First-principles data

r2SCAN (VASP, relaxed) gives As_Si at the a-Co0.50Si0.50/Si contact (sample 2, plane 1, site 1, neighbours: 1 Co, 3 Si) an energy of segregation from the bulk of -0.84 eV, an electron injection barrier shift of -0.210 eV and an excess volume introduced by the dopant of 4.09 Å³.